Calculated properties

r2SCAN predicts that S diffusion along the (10-13)[1-210] symmetric tilt grain boundary in hcp Ru (remark: this method missed its lab check) has an Em of the S–vacancy complex on Ru sites, ∥ [1-210] of 1.66 eV, an Em of the S–vacancy complex on Ru sites, ∥ [30-3-2] of 3.31 eV, a migration energy of the S interstitial or interstitialcy along [1-210] of 1.98 eV and a migration energy of the S interstitial or interstitialcy along [30-3-2] of 3.41 eV.